First-principles data

Compound, Case, Method, Remark, "Molecular adsorption energy, E(surface + molecule) − E(surface) − E(molecule) [eV]"
amorphous Al2O3 with 7.2 OH per nm², "acetone adsorbed, 1.11 nm² cell", r2SCAN+rVV10, not checked against measurements; includes a surface proton's move; one patch of a glass that a learned potential made; the slab has a lower form, -1.18
bare Cu(111), "(cyclopentadienyl)tris(dimethylamido)hafnium adsorbed on a full inhibitor layer of CF3COOH (bound by CF3COOH → C2O2F3* + ½ H2; 6.1 per nm²), less one molecule per cell,, 1.48 nm² cell", optB88-vdW//r2SCAN+rVV10, "not checked against measurements; the adsorbed precursor is ionized, so this holds only at about one per cell", -1.31
amorphous TiO₂ surface bearing 4.1 OH groups per nm², "H2 adsorbed on a full inhibitor layer of butanethiol (bound by BuSH + OH* → C4H9S* + H2O; 2.7 per nm²), 1.46 nm² supercell", rev-vdW-DF2//r2SCAN+rVV10, r2SCAN+rVV10 missed its lab check on layers' densities and losses; one patch of a glass that a learned potential made, -0.12
amorphous Si3N4 with 4.3 NH2 and 4.3 NH per nm², "RuO4 adsorbed on a full inhibitor layer of benzenethiol (bound by PhSH + NH2* → C6H5S* + NH3; 3.4 per nm²), 1.16 nm² cell", r2SCAN+rVV10, not checked against measurements; one patch of a glass that a learned potential made; the slab has a lower form, -0.38